Computed values

Q: What does r2SCAN+D3(BJ)+SOC give for Hf3SSeTe4 (P1) (remark: doubtful: it includes the strain energy of another functional's geometry)?
A: The energy relative to the composition-weighted average of Hf3SSe5 and Hf3STe5 in their R3 forms is 4.496 meV/atom.

Task: estimate the rev-vdW-DF2 result for BaCu (R-3m) (remark: doubtful).
Answer: avg. Fermi velocity vF 3.520 10⁵ m/s

Q: What does HSE06+D3 give for H2HfSe (R-3m) (-1% biaxial strain in the (0001) plane)?
A: The calculated VBM–CBM gap is 1.19 eV.

Q: What does GGA-PBEsol give for Al3HfIr4 (P4/mmm) (remark: without LO-TO splitting)?
A: The ω_max(Γ) is 380 cm^-1.

Q: What does HSE give for As2BRb3 (C2/c) (at 3 GPa)?
A: The lowest optical phonon frequency at Γ (imaginary shown as negative) is 47.25 cm^-1.

Task: estimate the PET-OMat-S (machine-learned potential) result for BaCaMo4O8 (Amm2) (+2.4% uniaxial strain along [001]) (remark: doubtful: it relaxed to a cell whose proportions differ from the given one's by over 8%).
Answer: atomic volume 13.6 Å³ per atom

Q: What does DFT-LDA give for LuNiZn4 (P-6m2)?
A: The atomic volume is 14.4 Å³ per atom.

Q: What does r²SCAN give for GeS2Sn (Cm) (remark: doubtful: it relaxed to a cell whose proportions differ from the given one's by over 8%)?
A: The atomic volume is 23.4 Å³ per atom.